First-principles data

compound  symmetry  system  functional  photon energy at which absorption reaches 1 per μm [eV]
lithium beryllium chloride LiBeCl3  C2/m  gap: HSE06, wavelength: 589, thickness: 500  r2SCAN+rVV10 with independent particles and HSE06's gap, where absorption reaches 1 per μm  7.82